Calculations on fcc Rh symmetric tilt Σ5 (210)/[001] GB with Zn solute (Rh substitutional site, 1.8 Å off the boundary plane, 1 solute/0.81 nm²) with r2SCAN meta-GGA (remark: this method missed its lab check) yield a segregation energy from a substitutional site in bulk Rh (negative if bound) of -0.09 eV.